When Mo_Si in RhSi(011) (MnP type, Si termination, depth 2.6 Å) (indexed with b < a < c) is calculated with r2SCAN+rVV10 on rescaled rev-vdW-DF2 geometries (remark: the same calculation in rev-vdW-DF2 missed its lab check on pure metals; reference state: a whole plane shifted sideways, so it may depend on the slab's size), the segregation energy relative to the equivalent site 4.2 Å below the surface (negative if this site is favored) is -0.57 eV.
We ran BEEF-vdW on rescaled rev-vdW-DF2 geometries on N in place of one Si atom 3.0 Å below the Co/Si-terminated CoSi(100) surface (N relaxes off the site) (remark: the same calculation in rev-vdW-DF2 missed its lab check on pure metals; run without spin, though it may be magnetic) and found that its segregation energy relative to the equivalent site 4.4 Å below the surface (negative if this site is favored) is -0.32 eV.
We ran r2SCAN on Sn_In at the (111) CTB in indium monoarsenide (InAs) (F4̄3m, No. 216) (ortho-twin, in the +1 charge state) (remark: not checked against measurements) and found that its dopant segregation energy at the site closest to the fault plane, taken from the side of the polar fault with the lower dopant energy, negative values meaning segregation is favored is 0.009 eV and its dopant segregation energy at the most favorable site near the fault, taken from the side of the polar fault with the lower dopant energy, negative values meaning segregation is favored is -0.002 eV.
We ran HSE06 on r2SCAN geometries on Cu on Zn's site at the inversion domain boundary of the type IDB* on (10-10) in ZnO (P63mc) (charge -1) (remark: not checked against measurements; the charge may not stay on the guest) and found that its segregation energy at the site closest to the fault plane (negative = bound) is -0.335 eV.
We ran r2SCAN+rVV10 on rescaled rev-vdW-DF2 geometries on one Zr atom filling a single Co vacancy 0.7 Å beneath the Si-terminated (111) facet of CoSi₂ (remark: the same calculation in rev-vdW-DF2 missed its lab check on pure metals; the thin clean slab is slightly more stable with its upper planes slid; reference state: a host atom moved far off its site) and found that its segregation energy relative to the equivalent site 3.8 Å below the surface (negative if this site is favored) is -1.05 eV.
We ran PBEsol on r2SCAN geometries on Ir on Nb's site at the coherent twin boundary on (112) in Nb (Im-3m) (after sliding sideways from the ideal structure) (remark: not checked against measurements) and found that its segregation energy at the site closest to the fault plane (negative = bound) is 0.165 eV and its ΔE_seg (most favorable site near the fault, negative = segregation favored) is 0.128 eV.
We ran r2SCAN (VASP) on Pd interstitial at the (111) intrinsic stacking fault in elemental silicon (Si) (Fd3̄m, No. 227) (q = 0) (remark: not checked against measurements) and found that its segregation energy at the lowest-energy site in the fault (negative = bound) is -0.140 eV.
We ran r2SCAN+rVV10 on rescaled rev-vdW-DF2 geometries on Ti_Si in δ-Ni₂Si(100) (Ni termination, depth 0.6 Å) (indexed with b < a < c) (remark: the same calculation in rev-vdW-DF2 missed its lab check on pure metals) and found that its segregation energy relative to the equivalent site 3.5 Å below the surface (negative if this site is favored) is 0.31 eV.
When Ca on Zn's site at the coherent twin boundary on (111) in ZnTe (F-43m) (a rotation twin, charge 0) is calculated with r2SCAN (remark: not checked against measurements), the segregation energy at the site closest to the fault plane (negative = bound) is -0.035 eV, the ΔE_seg (most favorable site near the fault, negative = segregation favored) is -0.064 eV and the Δγ per 1% of sites (dilute random solution estimate) is -0.6 mJ/m².
When Cr on Au's site at the intrinsic stacking fault on (111) in Au (Fm-3m) is calculated with RPBE on r2SCAN geometries (remark: not checked against measurements), the segregation energy at the site closest to the fault plane (negative = bound) is 0.032 eV and the ΔE_seg (most favorable site near the fault, negative = segregation favored) is 0.001 eV.
When one fluorine atom incorporated substitutionally on the tantalum sublattice 0.6 Å beneath the epsilon-TaN(101̄1) surface terminated by nitrogen (F moves off-site on relaxation) is calculated with RPBE on rescaled rev-vdW-DF2 geometries (remark: the same calculation in rev-vdW-DF2 missed its lab check on pure metals; metastable, as the impurity lies over 1 eV lower away from the site; reference state: metastable, as a structure with a displaced host atom lies lower), the segregation energy relative to the equivalent site 3.7 Å below the surface (negative if this site is favored) is -3.52 eV.
We ran BEEF-vdW on rescaled rev-vdW-DF2 geometries on one titanium atom incorporated on the silicon sublattice in the outermost plane of the silicon-terminated (011) face of IrSi (indexed with b < a < c) (remark: the same calculation in rev-vdW-DF2 missed its lab check on pure metals; reference state: a whole plane shifted sideways, so it may depend on the slab's size) and found that its segregation energy relative to the equivalent site 4.5 Å below the surface (negative if this site is favored) is -0.15 eV.